Computed values

Compound & Space group & Case & Functional & Remark & Result \\
\hline
B at the Σ3 (111)[1-10] symmetric tilt grain boundary in bcc W & - & one solute atom per 0.70 nm² & r²SCAN & this method missed its lab check & segregation energy from an interstitial site in bulk W (negative if bound) (most stable site) -3.57 eV \\
amorphous SiO₂ surface bearing 4.1 OH groups per nm² & - & reaction O-H* + (O)2Hf(C5H5)(NMe2)* → (O)3Hf(C5H5)* + HNMe2 (later ligand exchange; following O-H* + HfCp(NMe2)3 → O-Hf(C5H5)(NMe2)2* + HNMe2 and then O-H* + O-Hf(C5H5)(NMe2)2* → (O)2Hf(C5H5)(NMe2)* + HNMe2; the grafted Hf is bonded to two O of the surface), 1.45 nm² cell & r2SCAN+rVV10 & may be largely strain; one patch of a glass that a learned potential made & zero-point correction to the reaction energy (to the separated products) -0.01 eV \\
WSi2 & - & (2 1 -3) surface, C11b structure, unreconstructed, vicinal to (110) & r2SCAN+rVV10 on rescaled PBEsol geometries & not checked against measurements & work function 4.34 eV \\
interstitial O in amorphous Ga-Zn-O with an Ga/Zn atomic ratio of 2/1 & - & at a site where it rests at charge 0 as a peroxide ion, with O bonded to Ga at 2.04 Å, Ga at 2.21 Å, and O bonded to Zn at 1.94 Å, Ga at 2.03 Å & HSE06 (relaxed in HSE06) & a learned potential made the glass; not checked against measurements, and a related check on crystals missed; one site in one model & transition level below conduction band (0/-1) 1.50 eV; transition level below conduction band (-1/-2) 1.99 eV; transition level above valence band (0/-2) 1.60 eV; transition level above valence band (0/-1) 1.84 eV; transition level above valence band (-1/-2) 1.35 eV \\
clean Si(001)-2×1 & - & reaction SbH3(g) → SbH2* + H* (dissociative adsorption) at the two atoms of one dimer (bare Si and bare Si), 2.36 nm² cell & transition-state theory on RPBE//r2SCAN+rVV10 & r2SCAN+rVV10 missed its lab check on barriers; a lower path may exist & log10 of the rate constant of crossing the barrier in s⁻¹ (from the adsorbed state, 800 °C) 10.6 \\
slab model of the tetragonal Hf₀.₅Zr₀.₅O₂ (112) surface (P42/nmc, free-standing, 8 cation layers) & - & indexed on a 3.6 × 3.6 × 5.2 Å cell, Hf and Zr in alternate planes, with 1 × (3 O replaced by 2 N) on each face per 37 Å² cell & r2SCAN+rVV10 & not checked against measurements; it may have no barrier to the lower form; only metastable & spacing between cation layers 7 and 8 (counted from the face with the higher vacuum level) 1.423 Å \\
fifth transition state in the aqueous cleavage of the Si-O bond of Si(NH2)2(OH)-OSiH3 (a cluster model of silicon oxynitride) by H3PO4 & - & 3 further explicit waters, etchant at 1 mol/L, associative path; at this point: Si-O breaks & ωB97M-V/SMD//B3LYP-D4 & - & Si-O Wiberg bond order (bond to the leaving group) 0.09; intrinsic atomic orbital charge on the central Si 1.82 e; intrinsic atomic orbital charge on the leaving O -0.90 e \\
SiO₂/Si(001) stack (structure 3) & - & O atom (bonded to 2 Si at 1.63 to 1.66 Å with an angle of 130°; 3.4 Å from the defect's centre; 0.8 Å into the amorphous SiO2 from the interface) at a Si dangling bond (backed by three Si) (charge 0; spin moment 1 μB; 0.9 Å into the Si from the interface) in a stack & PBEsol ΔSCF on HSE06 geometries & atoms' shifts narrowly missed their lab check; one small model of the interface; the mean of any spin-split line & core-level O 1s binding-energy shift (relative to the same atom without the defect) -0.02 eV \\
elementary step C₂H₆* + * → C₂H₅* + H* on Ir(111) & - & - & RPBE//rev-vdW-DF2 & not checked against measurements & reaction energy (each species adsorbed separately) 0.15 eV \\
the gas-phase dissociation ZnMe2(OMe2) → ZnMe(OMe2) + CH3 & - & - & PBE0-D3(BJ)//ωB97X-D3(BJ) & not checked against measurements & bond dissociation energy at 0 K 3.09 eV \\
short-circuited TiN(111)/AlN(0001)/TiN(111) capacitor with a wurtzite film and Ti-terminated electrodes & - & 16 cation planes thick, rock-salt TiN strained to fit the film, abrupt single-domain model & PBEsol on r2SCAN+rVV10 geometries & the same calculation in r2SCAN+rVV10 missed its lab check; sensitive to spin; includes any change in the interface's bonding & change in the electron barrier on polarization switching (pointing away from the electrode minus toward it) -0.28 eV \\
Cu incorporated on the Si sublattice where Si-terminated CoSi₂(111) meets β-Si₃N₄(0001) in a coincidence lattice & - & one solute atom per 0.49 nm², matched at 4:1 surface cells, rotated by 0°, Si3N4 strained by -1.2% and -1.2% & r²SCAN & not checked against measurements; an idealized interface, with no sites tried inside the Si3N4 & segregation energy from a substitutional site in bulk CoSi2 (negative if bound) (most stable site) -0.46 eV \\
Ru & P63/mmc & Cu on Ru's site at the top of the slip by 1/3[-12-10] on (10-10) & r²SCAN & - & Bader charge of Cu (on the site nearest the fault plane) 0.08 e; distance from Cu to its nearest atom (on the site nearest the fault plane) 2.552 Å; Bader charge of Cu (far from the fault) 0.06 e; distance from Cu to its nearest atom (far from the fault) 2.647 Å; relaxation volume (far from the fault) -1.2 Å³ \\
gaseous MoCpH & - & name: (cyclopentadienyl)hydridomolybdenum & r2SCAN-D4//ωB97X-D3(BJ) & a ground state's spin is unsure & electronic energy of the quintet relative to the triplet 0.05 eV \\
chlorine–cadmium neutral-atom pair in isolation & - & lowest electronic state found, relative to the separate atoms & scalar-relativistic CCSD(T) & not checked against measurements & interaction energy (0.8 Å apart) 310.9 eV; interaction energy (0.9 Å apart) 189.9 eV; interaction energy (1 Å apart) 120.3 eV; interaction energy (1.1 Å apart) 78.52 eV; interaction energy (1.2 Å apart) 51.96 eV; interaction energy (1.3 Å apart) 34.33 eV \\
amorphous Ga₂O₃ & - & O atom (neighbours Ga at 1.87 Å (which has 4 O), Ga at 1.89 Å (5 O), Ga at 2.07 Å (6 O), Ga at 2.32 Å (5 O)), defect-free, quenched sample 4, 1 eV broadening, energy scale calibrated to ZnO's measured peak & r2SCAN with half a core hole & such values missed their lab check; a learned potential made the glass & onset of the O K-edge absorption (where the cross-section reaches 0.25 Mb) 532.83 eV; centroid of the O K-edge absorption (over 528 to 548 eV) 539.33 eV; peak energy of the O K-edge absorption (1st of 3 peaks) 534.7 eV; peak energy of the O K-edge absorption (2nd of 3 peaks) 537.8 eV; peak energy of the O K-edge absorption (3rd of 3 peaks) 540.6 eV \\